First-principles data

InIrBa3(001) [Pnma, #62] by the study of adsorption in HSE06 (starting from r2SCAN's structures) → carbon adsorption energy calculated with the HSE06 hybrid functional 2.47 eV, oxygen adsorption energy calculated with the HSE06 hybrid functional -1.13 eV, E_ads(C) − E_ads(O) (HSE06) 3.604 eV
Pd4Se(112) [P-421c, #114] by the study of adsorption in HSE06 (starting from r2SCAN's structures) → carbon adsorption energy calculated with the HSE06 hybrid functional 2.417 eV